Computed values

Compound  System  Theory  Remark  ⁶⁷Zn C_Q [MHz]
amorphous Ga-Zn oxide (Ga:Zn = 1:5)  Zn atom (bonded to 4 O; 3.75 Å from the defect) at interstitial H (charge -1; as a hydroxyl; nearest metals Zn at 2.4 Å, Zn at 2.4 Å, Zn at 2.6 Å, Zn at 2.6 Å and Zn at 3.3 Å)  LAK on r2SCAN geometries  such values missed their lab check; a learned potential made the glass; it may ionize in a larger cell; metals trap two of the electrons, and in HSE06 such forms are almost never as stable as charge +1; includes a lasting rearrangement of the glass  18.1